DFT results

r2SCAN ΔSCF predicts that an O atom (neighbours Ga at 1.81 Å (which has 4 O), Zn at 1.99 Å (4 O), In at 2.17 Å (5 O); 2.47 Å from the defect) at an O vacancy (charge +2; the missing O was bonded to 2 In, 1 Ga and 1 Zn; nearest metals Zn at 2.3 Å, In at 2.5 Å, In at 2.7 Å, Ga at 2.9 Å and In at 3.1 Å) in amorphous In-Ga-Zn-O (In:Ga:Zn = 3:1:1) (remark: not checked against measurements; a learned potential made the glass; without the cell's charged background, about 0.2 eV higher per unit of positive charge) has an O 1s XPS binding energy shift vs. the mean over O atoms in the defect-free film of 0.33 eV.
LAK ΔSCF on r2SCAN geometries gives an O atom (bonded to 1 Si at 1.86 Å, 2 Hf at 2.19 to 2.43 Å and 2 Ti at 2.42 to 2.43 Å; bonded to the added Si; 1.3 Å outside the electrode's outer plane that the polarization points towards) at Si on Ti's site (in the electrode's outer plane that the polarization points towards) in a stack of orthorhombic Hf0.5Zr0.5O2 sandwiched between two TiN(111) electrodes with 5.6 extra O/nm² (remark: atoms' shifts narrowly missed their lab check; one small model of the interface; the oxide has a head-to-head domain wall; the shift's zero is unsure by a few tenths of an eV) an O 1s core-level binding-energy shift relative to the mean line 3 to 5.5 Å from the metal in the defect-free orthorhombic Hf0.5Zr0.5O2 of 0.52 eV.
r2SCAN ΔSCF predicts that an O atom (neighbours Ga at 1.80 Å (which has 4 O), Zn at 1.96 Å (4 O), In at 2.13 Å (5 O); 3.04 Å from the defect) at interstitial H (charge -1; as H on metal; nearest metals In at 1.7 Å, Ga at 2.5 Å, Ga at 3.1 Å, Ga at 3.1 Å and In at 3.2 Å) in amorphous In-Ga-Zn-O (In:Ga:Zn = 1:2:1) (remark: not checked against measurements; a learned potential made the glass; usually not the lowest form at this charge; without the cell's charged background, about 0.2 eV higher per unit of positive charge) has an O 1s XPS binding energy shift vs. the mean over O atoms in the defect-free film of -0.34 eV.
r2SCAN ΔSCF on r2SCAN+rVV10 geometries predicts that an O atom (in C5HF6O2; bonded to C, and to Si of the surface; one of 2 alike) of reacted hexafluoroacetylacetone (enol) (split into C5HF6O2 (on N and Si) and H (on N)) on adsorbate-free β-Si3N4(0001) (areal coverage of 0.67 per square nanometer) (remark: not checked against measurements; the surface is metastable, as it has a lower form; other products may be lower) has an O 1s chemical shift relative to O bonded to C in gas-phase Hhfac of -1.27 eV, an initial-state part of the O 1s shift (relative to O bonded to C in gaseous Hhfac) of -0.21 eV and a ΔEFS, final-state contribution to the O 1s BE shift relative to O bonded to C in gaseous hfacH of -1.06 eV.
LAK ΔSCF on r2SCAN geometries predicts that an O atom (neighbours Ga at 1.84 Å (which has 4 O), Ga at 1.90 Å (5 O), Ga at 1.98 Å (5 O); 2.42 Å from the defect) at an O vacancy with two H 3.5 and 4.1 Å away (charge 0; as two H on metals; the missing O was bonded to 1 In and 2 Ga; the metals nearest to the vacant site are Ga at 2.0 Å, In at 2.0 Å, Ga at 2.3 Å, In at 3.0 Å and In at 3.5 Å) in a-InGaO (In:Ga = 1:2) (remark: not checked against measurements; a learned potential made the glass) has an O 1s XPS binding energy shift vs. the mean over O atoms in the defect-free film of -0.34 eV.
r2SCAN ΔSCF on HSE06 geometries gives an O atom (bonded to 3 Si at 1.76 to 1.79 Å; 2.4 Å from the defect's centre; 1.3 Å into the amorphous SiO2 from the interface at the N face (000-1) of GaN) at an O vacancy (charge +2; 2.7 Å into the amorphous SiO2 from the interface at the N face (000-1) of GaN) in a stack of SiO2/GaN structure with polar interfaces (remark: atoms' shifts narrowly missed their lab check; one small model of the interface) an O 1s core-level shift (CLS) referenced to the same atom in the defect-free cell of 2.77 eV.
HSE06 ΔSCF on r2SCAN geometries gives an O atom (neighbours In at 2.15 Å (which has 6 O), In at 2.15 Å (6 O), In at 2.18 Å (5 O), In at 2.19 Å (5 O); 2.98 Å from the defect) at an O vacancy holding one H (charge +1; as H on metal; the missing O was bonded to 2 In and 2 Zn; nearest metals Zn at 2.0 Å, In at 2.3 Å, In at 2.3 Å, Zn at 3.0 Å and Zn at 3.1 Å) in amorphous In-Ga-Zn-O (In:Ga:Zn = 2:1:3) (remark: not checked against measurements; a learned potential made the glass; without the cell's charged background, about 0.2 eV higher per unit of positive charge) an O 1s XPS binding energy shift vs. the mean over O atoms in the defect-free film of 0.44 eV.
r2SCAN ΔSCF on HSE06 geometries predicts that an O atom (bonded to 2 Si at 1.65 to 1.69 Å with an angle of 144°; 1.1 Å from the defect's centre; 0.4 Å into the 4H-SiC from the interface at the Si face (0001) of 4H-SiC) at a C vacancy (charge 0; 1.3 Å into the 4H-SiC from the interface at the Si face (0001) of 4H-SiC) in a stack of SiO2/4H-SiC stack with (0001) and (000-1) interfaces (remark: atoms' shifts narrowly missed their lab check; one small model of the interface; atoms move off their sites) has an O 1s core-level shift (CLS) referenced to the same atom in the defect-free cell of -0.12 eV.
r2SCAN ΔSCF predicts that an added O atom (bonded to 5 Ta at 2.18 to 2.59 Å; in the electrode's outer plane) at O on N's site (in the electrode's outer plane) in a stack of amorphous SiO2 between TaN(001) electrodes with 4.0 more O per nm² (remark: atoms' shifts narrowly missed their lab check; one small model of the interface; the shift's zero is unsure by a few tenths of an eV) has an O 1s binding energy minus its average over sites 3 to 5.5 Å from the metal in amorphous SiO2 without the defect of -1.33 eV.
r2SCAN ΔSCF gives beryllium at the gallium position neighboring indium at the gallium position in beta-Ga2O3 (charge -1, on the Ga site with 4 O at 1.84 to 1.87 Å and the Ga site with 6 O at 1.94 to 2.07 Å, atom: O with 1 Be at 1.65 Å, 1 Ga at 1.91 Å and 1 In at 2.08 Å, 1.7 Å from the defect) (remark: such values missed their lab check) a ΔEB(O 1s) relative to the same site in the perfect lattice of -1.14 eV, an O 1s core-level binding energy shift relative to the average over O sites in the perfect crystal of -1.36 eV, an initial-state O 1s binding-energy shift with respect to the corresponding site in the pristine crystal of -1.17 eV and a screening contribution to the O 1s binding-energy shift with respect to the corresponding site in the pristine crystal of 0.03 eV.
PBEsol ΔSCF on HSE06 geometries predicts that an O atom (bonded to 2 Si at 1.62 to 1.68 Å with an angle of 132°; 3.5 Å from the defect's centre; 0.8 Å into the amorphous SiO2 from the Si/SiO2 interface at the channel's upper face) at a Si dangling bond (backed by three Si) (charge -1; 0.2 Å into the Si from the Si/SiO2 interface at the channel's upper face) in a stack of Al2O3-on-SiO2 dielectric stack on the (001) surface of silicon (remark: atoms' shifts narrowly missed their lab check; one small model of the interface) has a shift in the oxygen 1s binding energy from its average in the interior of the amorphous SiO2 on the channel's upper face in the structure without the defect of -1.53 eV, an O 1s initial-state shift relative to the mean line in the amorphous SiO2 atop the channel, without the defect of -0.66 eV and a final-state ΔEB of O 1s relative to the mean line in amorphous SiO2 on the channel's upper surface without the defect of -0.87 eV.
PBEsol ΔSCF on HSE06 geometries gives an O atom (bonded to 1 Al at 1.84 Å, 1 In at 2.11 Å and 1 Hf at 2.14 Å; bonded to the added Al; 1.4 Å into the amorphous In2O3 from the interface) at Al on In's site with added H (charge +1; 3.5 Å into the amorphous In2O3 from the interface) in a stack of bilayer of a-HfO2 on top of a-In2O3 (remark: atoms' shifts narrowly missed their lab check; one small model of the interface; includes a wider rearrangement of the stack) an O 1s BE shift (reference: mean peak position inside the amorphous In2O3, defect absent) of 0.44 eV, an initial-state contribution to the O 1s core-level shift relative to the mean line position inside defect-free amorphous In2O3 of 0.02 eV and a final-state shift ΔEFS(O 1s) vs. the mean line inside a-In2O3 without the defect of 0.42 eV.
PBEsol ΔSCF on r2SCAN+rVV10 geometries predicts that a surface O atom (bonded to 3 La, and to Hf of the adsorbate; 1.0 Å below the adsorbate-free surface's top heavy atom) beside the adsorbed product of the step O-Hf(C5H5)(NMe2)2* + H2O → O-Hf(C5H5)(NMe2)(OH)* + HNMe2 (earlier: HfCp(NMe2)3 binds at O-H and loses NMe2 as HNMe2) on hydroxylated hexagonal La2O3(0001), with 10.0 OH per nm² (coverage 0.83 per nm²) (remark: its lab check passed, but had no case like this; one of several forms of this termination; the surface is metastable, as it has a lower form; the substrate's O line converged slowly; the product may have lower forms; a little less sure, as it converged slowly) has an O 1s chemical shift referenced to the substrate's own O 1s line of 0.48 eV.
HSE06 ΔSCF gives an O atom (bonded to 1 H at 0.96 Å and 1 Si at 1.61 Å with an angle of 115°; 3.1 Å from the defect's centre; 4.5 Å into the amorphous SiO2 from the interface) at a Si dangling bond (backed by two O and one Si) with added F (charge 0; 1.6 Å into the amorphous SiO2 from the interface) in a stack of SiO2 on (111) silicon (remark: atoms' shifts narrowly missed their lab check; one small model of the interface) an O 1s BE shift (reference: mean peak position inside the amorphous SiO2, defect absent) of -0.03 eV.
LAK ΔSCF on r2SCAN geometries predicts that an O atom (neighbours Ga at 1.82 Å (which has 4 O), Ga at 1.85 Å (4 O), Zn at 2.22 Å (5 O)) in amorphous In-Ga-Zn oxide (In:Ga:Zn = 1:4:1) (defect-free, quenched sample 5) (remark: not checked against measurements; a learned potential made the glass) has an O 1s XPS binding energy shift vs. the mean over O atoms in the defect-free film of 0.36 eV.
r2SCAN ΔSCF on HSE06 geometries predicts that an O atom (bonded to 2 Si at 1.73 to 1.77 Å and 1 Al at 1.81 Å; 3.3 Å from the defect's centre; 1.4 Å into the amorphous SiO2 from the interface) at an O vacancy with added H (charge +3; 0.6 Å into the amorphous Al2O3 from the interface) in a stack of bilayer of a-Al2O3 on top of a-SiO2 (remark: atoms' shifts narrowly missed their lab check; one small model of the interface; includes a wider rearrangement of the stack; atoms move off their sites; the passivant doesn't stay bonded at the defect) has an O 1s core-level shift (CLS) referenced to the same atom in the defect-free cell of 3.79 eV.
HSE06 ΔSCF on r2SCAN geometries predicts that the O atom (of those within 4 Å) whose 1s level changes most at interstitial H (charge -1) in amorphous In-Ga-Zn-O (In:Ga:Zn = 3:2:1) (remark: not checked against measurements; a learned potential made the glass; without the cell's charged background, about 0.2 eV higher per unit of positive charge; some sites aren't minima in HSE06; some sites include a lasting rearrangement of the glass; most sites probably have a lower form) has a site-averaged O 1s CLS (32 sites, site BE minus mean O BE in the defect-free film) of -0.23 eV, an O 1s BE shift vs. the defect-free film's O mean (lowest of 32 sites) of -0.90 eV, a XPS binding-energy shift of O 1s from the oxygen average in the defect-free film (highest value among 32 sites) of 0.79 eV, an O 1s core-level binding energy shift relative to the O average in the defect-free film, averaged over the 7 sites bonded to 2 In and 1 Ga of -0.21 eV, an O 1s core-level binding energy shift relative to the O average in the defect-free film, averaged over the 5 sites bonded to 2 In and 2 Ga of -0.04 eV and an O 1s core-level binding energy shift relative to the O average in the defect-free film, averaged over the 6 sites bonded to 3 In and 1 Zn of -0.44 eV.
r2SCAN ΔSCF gives an O atom (neighbours Ga at 1.87 Å (which has 4 O), Ga at 1.88 Å (4 O), Ga at 1.92 Å (4 O); 2.9 Å from the defect) at an O vacancy (charge 0; the missing O was bonded to 1 In and 2 Ga; nearest metals Ga at 1.6 Å, In at 1.7 Å, Ga at 2.8 Å, Ga at 3.2 Å and Ga at 3.6 Å) in amorphous In-Ga-Zn-O (In:Ga:Zn = 2:3:1) (remark: not checked against measurements; a learned potential made the glass; includes a lasting rearrangement of the glass) an O 1s XPS binding energy shift vs. the mean over O atoms in the defect-free film of 1.25 eV.
PBEsol ΔSCF on HSE06 geometries gives an O atom (bonded to 3 Zr at 2.06 to 2.15 Å; 2.4 Å from the defect's centre; 1.2 Å into the amorphous ZrO2 from the interface) at an O vacancy (charge 0; 0.9 Å into the amorphous Al2O3 from the interface) in a stack of bilayer of a-ZrO2 on top of a-Al2O3 (remark: atoms' shifts narrowly missed their lab check; one small model of the interface; includes a wider rearrangement of the stack) an O 1s BE shift (reference: mean peak position inside the amorphous ZrO2, defect absent) of 0.01 eV, an initial-state contribution to the O 1s core-level shift relative to the mean line position inside defect-free amorphous ZrO2 of 0.00 eV and a final-state shift ΔEFS(O 1s) vs. the mean line inside a-ZrO2 without the defect of 0.01 eV.
HSE06 ΔSCF on r2SCAN geometries predicts that an O atom (neighbours Zn at 2.00 Å (which has 4 O), In at 2.09 Å (4 O), Zn at 2.11 Å (4 O), In at 2.30 Å (6 O); 2.69 Å from the defect) at an O vacancy (charge +2; the missing O was bonded to 2 In and 2 Zn; nearest metals Zn at 2.1 Å, In at 2.2 Å, In at 2.3 Å, Zn at 2.4 Å and Zn at 3.2 Å) in amorphous In-Ga-Zn-O (In:Ga:Zn = 5:1:6) (remark: not checked against measurements; a learned potential made the glass; without the cell's charged background, about 0.2 eV higher per unit of positive charge) has an O 1s XPS binding energy shift vs. the mean over O atoms in the defect-free film of 0.60 eV.
r2SCAN ΔSCF predicts that lanthanum at the aluminum position neighboring interstitial oxygen in sapphire (Al2O3) (charge 0, atom: O with 1 O at 1.44 Å, 2 Al at 1.83 to 1.97 Å and 1 La at 2.51 Å, bonded to the defect's own O) (remark: such values missed their lab check) has a binding-energy shift of the O 1s photoemission peak from its position in the defect-free material of 1.47 eV, an initial-state contribution to the O 1s core-level shift relative to the perfect crystal of 1.77 eV and a screening contribution to the O 1s binding-energy shift with respect to the pristine crystal of -0.30 eV.
HSE06 ΔSCF on r2SCAN+rVV10 geometries predicts that an O atom (bonded to C, and to 2 Hf of the surface) of intact adsorbed hexafluoroacetylacetone (enol) on pristine (001) facet of m-HfO2 (areal coverage of 0.95 per square nanometer) (remark: not checked against measurements; the surface is metastable, as it has a lower form; at best metastable, as a reacted form is lower; a bond of the surface opens) has an O 1s chemical shift relative to O bonded to C in gas-phase Hhfac of -0.98 eV.
PBEsol ΔSCF on r2SCAN geometries predicts that aluminum at the indium position neighboring zirconium at the indium position in bixbyite In2O3 (charge +1, on the In site with 6 O at 2.18 Å and the In site with 6 O at 2.13 to 2.23 Å, atom: O with 1 Al at 2.03 Å, 1 Zr at 2.08 Å and 2 In at 2.30 to 2.32 Å, 2.0 Å from the defect) (remark: such values missed their lab check) has a binding-energy shift of the O 1s photoemission peak from its position in the defect-free material of 0.37 eV.
r2SCAN ΔSCF predicts that an O atom (neighbours Ga at 1.80 Å (which has 4 O), Ga at 1.88 Å (4 O), Zn at 1.95 Å (5 O)) in amorphous Ga-Zn oxide (Ga:Zn = 1:1) (defect-free, quenched sample 4) (remark: not checked against measurements; a learned potential made the glass) has an O 1s XPS binding energy shift vs. the mean over O atoms in the defect-free film of 0.06 eV.
PBEsol ΔSCF on HSE06 geometries gives an O atom (bonded to 1 Si at 1.64 Å, 1 Zr at 2.18 Å and 1 Hf at 2.27 Å; 2.9 Å from the defect's centre; 0.1 Å into the orthorhombic Hf0.5Zr0.5O2 from the interface) at an O vacancy with added Cl (charge -1; 0.1 Å into the amorphous SiO2 from the interface) in a stack of o-Hf0.5Zr0.5O2(100) on a-SiO2 (remark: atoms' shifts narrowly missed their lab check; one small model of the interface; the alloy is an ordered stand-in; includes a wider rearrangement of the stack; atoms move off their sites) a ΔEB(O 1s) relative to the mean defect-free o-Hf0.5Zr0.5O2 line of 0.36 eV, an initial-state ΔEB of O 1s relative to the mean line in orthorhombic Hf0.5Zr0.5O2 without the defect of -0.25 eV and a total minus initial-state O 1s binding-energy shift, both referenced to the average inside orthorhombic Hf0.5Zr0.5O2 without the defect of 0.61 eV.
LAK ΔSCF on r2SCAN geometries gives an O atom (neighbours Zn at 1.92 Å (which has 4 O), Zn at 1.98 Å (4 O), In at 2.12 Å (5 O), In at 2.53 Å (5 O); 2.38 Å from the defect) at an O vacancy with one H 4.1 Å away (charge -1; as H on metal; the missing O was bonded to 2 In and 2 Zn; the metals nearest to the vacant site are Zn at 1.6 Å, In at 1.8 Å, In at 2.5 Å, In at 3.1 Å and Zn at 3.3 Å) in a-InZnO (In:Zn = 1:1) (remark: not checked against measurements; a learned potential made the glass; metals trap two of the electrons, and in HSE06 such forms are almost never as stable as charge +1; without the cell's charged background, about 0.2 eV higher per unit of positive charge) an O 1s XPS binding energy shift vs. the mean over O atoms in the defect-free film of -0.54 eV.
PBEsol ΔSCF on HSE06 geometries gives an O atom (bonded to 2 Ge at 1.73 to 1.79 Å with an angle of 134°; 3.4 Å from the defect's centre; 0.6 Å into the amorphous GeO2 from the interface) at a Ge dangling bond (backed by three Ge) (charge -1; 0.5 Å into the Ge from the interface) in a stack of GeO2 on (110) germanium (remark: atoms' shifts narrowly missed their lab check; one small model of the interface) an O 1s BE shift (reference: mean peak position inside the amorphous GeO2, defect absent) of -1.35 eV, an initial-state contribution to the O 1s core-level shift relative to the mean line position inside defect-free amorphous GeO2 of -0.54 eV and a final-state shift ΔEFS(O 1s) vs. the mean line inside a-GeO2 without the defect of -0.81 eV.
LAK ΔSCF on r2SCAN geometries predicts that an O atom (neighbours Ga at 1.81 Å (which has 4 O), Ga at 1.96 Å (5 O), Ga at 2.00 Å (5 O)) in a-GaZnO (Ga:Zn = 5:1) (defect-free, melt-quenched sample 6) (remark: not checked against measurements; a learned potential made the glass) has an O 1s XPS binding energy shift vs. the mean over O atoms in the defect-free film of 0.02 eV.
HSE06 ΔSCF on r2SCAN+rVV10 geometries predicts that an O atom (bonded to C and Al, and to Mg of the surface) of intact adsorbed AlMe2(OiPr) on bare, unpassivated (100) MgO (areal coverage of 0.71 per square nanometer) (remark: not checked against measurements) has an O 1s core-level shift with respect to O bound to C and Al in gaseous dimethylaluminum isopropoxide of -1.20 eV.
r2SCAN ΔSCF on r2SCAN+rVV10 geometries predicts that an O atom (in ClMoO2; bonded to Mo, and to In of the surface; one of 2 alike) of the adsorbed product of the step MoO2Cl2 → MoO2Cl* + Cl* on bare, unpassivated (110) InAs (areal coverage of 0.64 per square nanometer) (remark: not checked against measurements; the product may have lower forms; less sure, as electrons probably drifted into a level that the hole pulls down) has an O 1s XPS chemical shift referenced to the O atom bonded to Mo in the free MoO2Cl2 molecule of -2.65 eV and a final-state relaxation contribution to the O 1s chemical shift from oxygen bonded to molybdenum in the free MoO2Cl2 molecule of -2.57 eV.
HSE06 ΔSCF on r2SCAN geometries predicts that an O atom (neighbours Ga at 1.87 Å (which has 4 O), Ga at 1.97 Å (4 O), In at 2.27 Å (5 O), In at 2.47 Å (6 O); 1.48 Å from the defect) at an O vacancy (charge +2; the missing O was bonded to 3 Ga; nearest metals Ga at 1.6 Å, Ga at 2.0 Å, Ga at 2.1 Å, In at 2.9 Å and Ga at 3.6 Å) in a-InGaO (In:Ga = 1:5) (remark: not checked against measurements; a learned potential made the glass; without the cell's charged background, about 0.2 eV higher per unit of positive charge) has an O 1s XPS binding energy shift vs. the mean over O atoms in the defect-free film of 0.74 eV.
r2SCAN ΔSCF on HSE06 geometries gives an O atom (bonded to 2 Al at 1.78 to 1.81 Å and 1 Zn at 2.20 Å; 4.1 Å from the defect's centre; 0.6 Å into the amorphous Al2O3 from the interface) at an O vacancy with 2 N in place of 2 O beside it (charge +3; spin moment 1 μB; 1.3 Å into the amorphous Al2O3 from the interface) in a stack of bilayer of a-Al2O3 on top of a-InGaZn4O7 (remark: atoms' shifts narrowly missed their lab check; one small model of the interface; the mean of any spin-split line; includes a wider rearrangement of the stack; atoms move off their sites) an O 1s BE shift (reference: mean peak position inside the amorphous Al2O3, defect absent) of 0.42 eV.